Computed values

We ran HSE06 on a (010) film of ZrAuInTe$_{3}$ (slab thickness of about 8 Å, surface indexed in the ordered cell) (remark: doubtful) and found that its E$_{vac}$ − E$_{CBM}$ is 3.91 eV. We ran HSEsol on the (110) surface of CsK2Sb [Fm-3m] (6.0 Å film) and found that its E$_{vac}$ − E$_{CBM}$ is 1.56 eV. As measured, CsK2Sb (cubic, Fm-3m) has an electron affinity of 1.1 eV (p-type photocathode). When the (010) surface of BeCdHgTe3 [Cm] (10.9 Å film) is calculated with HISS+SOC, the E$_{vac}$ − E$_{CBM}$ is 3.44 eV. We ran PBEsol on a (010) film of Ga2PAs (about 14 Å thick ({11-20} on the underlying hexagonal axes), with Sb for the outermost As) and found that its E$_{vac}$ − E$_{CBM}$ is 4.21 eV. When the (11-20) face of rhombohedral Hg$_{3}$CdSe$_{2}$Te$_{2}$ [R3m, rhombohedral] (t$_{film}$ = 8.9 Å) is calculated with HSE06, the E$_{vac}$ − E$_{CBM}$ is 4.17 eV. We ran LDA on a sheet of monoclinic ordered PdSe$_{0.5}$S$_{1.5}$ [Pc, monoclinic] (1L) and found that its E$_{vac}$ − E$_{CBM}$ is 4.78 eV. We ran HSE06 on the (100) face of orthorhombic HfSi$_{2}$C$_{3}$ [Imm2, orthorhombic] (t$_{film}$ = 8.0 Å) and found that its E$_{vac}$ − E$_{CBM}$ is 3.17 eV. When a sheet of monoclinic CdClI [P2$_{1}$/m, monoclinic] (1L) is calculated with MVS, the E$_{vac}$ − E$_{CBM}$ is 3.03 eV. We ran r2SCAN+rVV10 on the (001) face of arsenopyrite-type FeAsSe (t$_{film}$ = 10.8 Å) and found that its E$_{vac}$ − E$_{CBM}$ is 5.03 eV. We ran LDA on the (11-20) face of hexagonal ordered Ba$_{0.5}$Ca$_{0.5}$S [P6$_{3}$/mmc, hexagonal] (t$_{film}$ = 10.4 Å) and found that its E$_{vac}$ − E$_{CBM}$ is 2.12 eV. We ran PBEsol on the (110) surface of Li2CaI4 [C2/m] (13.0 Å film) and found that its E$_{vac}$ − E$_{CBM}$ is 2.74 eV. We ran LDA on the (110) surface of Ta2Se3 [P21/m] (8.9 Å film) and found that its E$_{vac}$ − E$_{CBM}$ is 3.82 eV.